Simulation summary

MnGa3Nb11WO36 [P1]
functional: r²SCAN
volume per atom: 12 A^3/atom